When the reaction O-H* + Ru(PhEt)(Et-chd) → O-Ru(PhEt)(Et-chd·H)* (Ru(PhEt)(Et-chd) = (1-ethyl-1,4-cyclohexadiene)(ethylbenzene)ruthenium) at a full inhibitor layer of acetic acid (bound by AcOH + OH* → C2H3O2* + H2O; 3.4 per nm²), less one molecule per cell, on OH-terminated amorphous SiO$_2$ (4.1 OH nm⁻²) (1.45 nm² surface unit cell) is calculated with r2SCAN+rVV10 (remark: a spectator ligand has slipped on or left its metal; an unconfirmed saddle; one patch of a glass that a learned potential made; the slab has a lower form), the Bader charge on the reacting O atom in the transition state is -1.55 e, the Bader charge on the reacting H atom in the transition state is 0.28 e, the Bader charge on the reacting Ru atom in the transition state is 0.85 e and the Bader charge on the reacting C atom in the transition state is -0.18 e.
When the reaction O-H* + Mo(NtBu)2(NMe2)2 → O-Mo(NtBu)2(NMe2)* + HNMe2 (Mo(NtBu)2(NMe2)2 = bis(tert-butylimido)bis(dimethylamido)molybdenum) at a full inhibitor layer of acetylacetone (enol) (bound by Hacac + OH* → C5H7O2* + H2O; 3.6 per nm²) on OH-terminated amorphous Al$_2$O$_3$ (7.2 OH nm⁻²) (1.11 nm² surface unit cell) is calculated with r2SCAN+rVV10 (remark: a surface atom is drawn up, over an unknown barrier; an unconfirmed saddle; one patch of a glass that a learned potential made; the slab has a lower form), the Bader charge on the reacting O atom in the transition state is -1.46 e, the Bader charge on the reacting H atom in the transition state is 0.56 e, the Bader charge on the reacting Mo atom in the transition state is 2.30 e and the Bader charge on the reacting N atom in the transition state is -1.18 e.